Calculated properties

Formula & Space group & System & Method & Remark & Heat of formation [eV per atom] \\
\hline
TaSiC$_{2}$ & P3m1 & - & PET-OMAD-S (machine-learned potential) & - & 0.07 \\
In2GaBi3 & P3m1 & - & PET-OMAD-S (machine-learned potential) & - & 0.06 \\
L12 Pt$_{3}$Ag & Pm-3m & - & DFT (PBE) & doubtful: it includes the strain energy of another functional's geometry & 0.05 \\
NaSr$_{2}$SiBr & P4mm & - & PET-MAD-S 1.6 (machine-learned potential) & - & -0.82 \\
WNbSe$_{2}$Te$_{2}$ & P3m1 & - & DFT (LDA) & doubtful: it includes the strain energy of another functional's geometry & -0.46 \\
FeNi$_{2}$ & I4/mmm & - & DFT (PBE) & - & -0.06 \\
MgHgZn$_{2}$Te$_{4}$ & P-4m2 & - & PBE+D3 & - & -0.39 \\
Zr$_{3}$CN$_{2}$ & C2/m & C2/m site ordering, fraction of unlike pairs = 50% & DFT (LDA) & doubtful: it includes the strain energy of another functional's geometry & -1.79 \\
Zr2Al3C4 & P63/mmc & - & DFT (r2SCAN) & - & -0.66 \\
Mg3Cu5O8 & Pm & - & DFT (PBE) & doubtful: it includes the strain energy of another functional's geometry & -1.26 \\
RuGe2 & Cmce & - & MACE-MPA-0 (machine-learned potential) & - & -0.14 \\
NbMoTe$_{4}$ & - & 2D sheet & RPBE & - & -0.30 \\
SrFe$_{5}$P$_{3}$ & Cmcm & - & DFT (PBE) & - & -0.57 \\
InAl2AsSb2 & Cm & - & DFT (LDA) & - & -0.20 \\
BiLaO3 & Pmm2 & - & PBE+D3(BJ) & - & -2.25 \\
Rh$_{3}$Co$_{2}$Al$_{5}$ & C2/m & - & DFT (PBE) & - & -0.87 \\